Computed values

According to DFT (PBEsol), SnZnO2 (P4mm) (remark: doubtful) has an electron band mass of 0.32 m_e. At the DFT-LDA level, monoclinic PbCd5S2Se4 (Cm, No. 8) (uniaxially strained by -1.5% along [010]) shows an electron band mass of 0.18 m_e. At the DFT-LDA level, hexagonal ordered W0.5Mo0.5S2 (P-6m2, No. 187) shows an electron band mass of 0.58 m_e. According to PBE+D3(BJ), hexagonal WS2 (P6_3/mmc, No. 194) (+3% shear, axes [11-20] and [0001]) (remark: doubtful) has an electron band mass of 0.50 m_e. At the DFT (PBEsol) level, trigonal ordered Mg0.25Zn0.75O (P3m1, No. 156) (under biaxial strain of -3.6% in the (0001) plane, other dimensions fixed) (remark: doubtful: the differences between the cells may be largely numerical noise or rounding) shows an electron band mass of 0.22 m_e. According to rev-vdW-DF2, trigonal GeBi2Sb2Te7 (P-3m1, No. 164) (remark: doubtful: the gap is so narrow that the bands may be inverted) has an electron band mass of 0.10 m_e. According to DFT (PBEsol), orthorhombic HgZn3S2Se2 (Amm2, No. 38) (under biaxial strain of +2% in the (010) plane, other dimensions fixed) has an electron band mass of 0.07 m_e. According to rev-vdW-DF2, orthorhombic ordered MoS0.5Te1.5 (Imm2, No. 44) (biaxial ε_∥ = -0.5%, (010) plane) (remark: doubtful) has an electron band mass of 0.58 m_e. At the DFT (PBE) level, orthorhombic Ti2N2ClBr (Pmm2, No. 25) (remark: doubtful) shows an electron band mass of 0.33 m_e. At the DFT (PBEsol) level, HfSiO4 (P63mc) shows an electron band mass of 0.65 m_e. At the DFT-LDA level, orthorhombic Ge2N2O (Cmc2_1, No. 36) shows an electron band mass of 0.32 m_e. According to SCAN, Sc2YN3 (Immm) (remark: doubtful) has an electron band mass of 0.23 m_e. At the DFT (PBEsol) level, monoclinic Mg3Zn2Cd3Te8 (Pm, No. 6) shows an electron band mass of 0.10 m_e. At the DFT (PBEsol) level, Cs2AgInCl6 double perovskite (Fm-3m) (+2% uniaxial strain along [111], other dimensions held) shows an electron band mass of 0.26 m_e. According to DFT (PBEsol), spinel CdY2Se4 (Fd-3m) (+0.75% shear strain between [110] and [001]) has an electron band mass of 0.14 m_e. At the DFT (PBEsol) level, tetragonal MgPb4Se2Te3 (I-4m2, No. 119) shows an electron band mass of 0.55 m_e. According to DFT (PBE), Te6O11Br2 (Cmcm) has an electron band mass of 0.86 m_e. According to rev-vdW-DF2, monoclinic ordered Sn0.25Ge0.75Se (Pm, No. 6) (biaxial ε_∥ = +1.5%, (001) plane) has an electron band mass of 0.36 m_e. According to DFT (PBEsol), tetragonal Sr2PbTiO6 (P4mm, No. 99) has an electron band mass of 0.32 m_e. According to DFT (PBE), monoclinic Na3WN3 (Cc, No. 9) (biaxial ε_∥ = +0.5%, (010) plane) has an electron band mass of 0.80 m_e. According to PBE+D3(BJ), monoclinic ordered MoSe0.25S1.75 (Cm, No. 8) (biaxial ε_∥ = +0.75%, (001) plane) (remark: doubtful) has an electron band mass of 0.58 m_e. According to GLLB-SC, Ga2B2N3As (Pmm2) (at 8 GPa) has an electron band mass of 0.51 m_e. At the DFT (PBEsol) level, orthorhombic Sr2ScNbO6 (Amm2, No. 38) (biaxial ε_∥ = +3%, (010) plane) (remark: doubtful) shows an electron band mass of 1.07 m_e. According to DFT (PBE), orthorhombic GeSc2SeTe3 (Imm2, No. 44) has an electron band mass of 0.47 m_e.